Simulation summary

We ran DFT (PBE) on the neutral carbon interstitial in Cu2Al3 (P-3m1) (Cu-rich case, periodic cell with 30 atoms) and found that its defect formation energy is 2.08 eV.